Calculated properties

r2SCAN meta-GGA run on antiperovskite SnTb3C finished: enthalpy of formation = -0.77 eV/atom
r2SCAN meta-GGA run on Nd-Lu-Mg compound Nd3Lu4Mg13 (space group R3m) finished: enthalpy of formation = -0.10 eV/atom
r2SCAN meta-GGA run on NaYTiO4 (space group P-421m) finished: enthalpy of formation = -3.26 eV/atom
r²SCAN+rVV10 run on Li3TeO4H (space group P21/m) finished: enthalpy of formation = -1.76 eV/atom
r2SCAN meta-GGA run on ZrNi4P2 (space group P42/mnm) finished: enthalpy of formation = -0.85 eV/atom
r2SCAN meta-GGA run on Sr-Ti-Rh compound SrTi6Rh4 (space group P4/nmm) finished: enthalpy of formation = -0.61 eV/atom
r2SCAN meta-GGA run on YZr2C2 (space group R3m) finished: enthalpy of formation = -0.69 eV/atom
r2SCAN meta-GGA run on iron nickel silicide (FeNiSi) (space group Pnma), no spin finished: enthalpy of formation = -0.19 eV/atom
r2SCAN meta-GGA run on lithium platinum boride (LiPt3B) (space group P-62m) finished: enthalpy of formation = -0.44 eV/atom
r²SCAN+rVV10 run on RaSeS (space group C2/m) finished: enthalpy of formation = -1.55 eV/atom
r2SCAN meta-GGA run on Bi2Si3O9 (space group P63/m) finished: enthalpy of formation = -2.45 eV/atom
r2SCAN meta-GGA run on K3VO4 (space group P213) finished: enthalpy of formation = -2.35 eV/atom